DFT results

Calculations on Rh3Te8 (P2/m, No. 10) with r²SCAN yield a B0 of 63 GPa. With r2SCAN+rVV10, we obtain for Sc2VTe4 (Cm) a B0 of 50 GPa.